1. CoAsO₄ (C2/m): HSE06+D3 computed band gap 4.23 eV
2. Na2AgBi3ZrS8 (C2/m): mBEEF computed band gap 1.42 eV
3. HfNiGe (F4̄3m), (110) surface, 8.2 Å thick layer: HSE03 computed band gap 0.21 eV
4. CrRu₃ (Pmmn), (001) surface, 13.8 Å thick layer: DFT-HSE06 computed band gap 0.00 eV
5. V₂ZrCrN₄ (Pmmm): DFT-HSE06 computed band gap 0.00 eV
6. CrIrGa₂ (Fm3̄m), (110) surface, 6.4 Å thick layer: DFT-HSE06 computed band gap 0.00 eV
7. IrAsTe (P2₁/c), (001) surface, 9.3 Å thick layer: DFT-HSE06 computed band gap 0.63 eV
8. SrBiO₃, (112̄0) slab, thickness ≈ 12 Å, indices referred to the ordered cell, Se substituted for the outermost O: MS-B86bl computed band gap 0.98 eV
9. AuSbS₂ (P1̄): DFT-PBEsol computed band gap 0.78 eV
10. V₄Ni₅ (I4/mmm): DFT-PBEsol computed band gap 0.00 eV
11. Au₄Ag₃Al (P4/mmm): DFT-r2SCAN computed band gap 0.00 eV
12. Cs₂UI₂Br₄ (I4/mmm): DFT-HSE06 (remark: doubtful) computed band gap 0.00 eV
13. ZrNb₂N (P4/nmm): SG4 computed band gap 0.00 eV
14. Zr₁₂AlIn₅N₆ (P6̄2m): DFT-r2SCAN computed band gap 0.00 eV
15. Ge2ZrF8 (C2/m), sheet, 2 layers: HISS computed band gap 6.54 eV
16. Ag (Fm-3m), (311) surface, 15.9 Å film: DFT-HSE06 computed band gap 0.00 eV [expt.: bulk Ag (Fm-3m): band gap 0 eV (a metal, no gap)]